First-principles data

Calculations on MgB4 (magnesium tetraboride) (Pnma, #62) with AFQMC on cohesion (with the RPA's size correction) yield an AFQMC cohesive energy of 5.25 eV per atom and a proportion of the cohesion energy arising from correlation effects of 28 %.